XeF2 [I4/mmm]
functional: rVV10
calculated band gap: 2.29 eV

ordered In0.625Ga0.375P0.5As0.5 [Cm], (010) plane strained biaxially by +1%
functional: DFT-HSE06
calculated band gap: 0.89 eV

Ta2Ni12Si7 [P-3]
functional: DFT-HSE06
calculated band gap: 0.00 eV

C8O4Se2 [Pnnm]
functional: HSE06+D3
remark: doubtful: it relaxed to a cell whose proportions differ from the given one's by over 8%
calculated band gap: 2.22 eV